{"compound": "AlB₃N₄", "space_group": "P4̄3m, no. 215", "method": "GGA-PBE", "enthalpy of formation [eV atom⁻¹]": -0.96}
{"compound": "HfNbC₂ (hafnium niobium carbide)", "space_group": "P6̄m2, no. 187", "method": "GGA-PBEsol", "enthalpy of formation [eV atom⁻¹]": -0.19}
{"compound": "Sr-Zn compound SrZn₅", "space_group": "P6/mmm, no. 191", "method": "GGA-PBEsol", "enthalpy of formation [eV atom⁻¹]": -0.21}
{"compound": "TaWSi (tantalum tungsten silicide)", "space_group": "P3m1, no. 156", "method": "r²SCAN", "enthalpy of formation [eV atom⁻¹]": 0.25}